First-principles data

r2SCAN+D3(BJ) predicts that ordered Hf$_{0.5}$Ti$_{0.5}$PtSe$_{3}$Te (#1) has a mean distance from Hf to its 8 nearest neighbours of 2.838 Å.

DFT (r2SCAN) gives Ir$_{3}$Ru$_{3}$Zr$_{2}$HfSc$_{3}$ (#44) a mean distance from Hf to its 8 nearest neighbours of 2.793 Å.

hybrid DFT (HSE06) gives β-Mo$_{2}$HfO$_{8}$ (#15) a mean distance from Hf to its 8 nearest neighbours of 2.182 Å.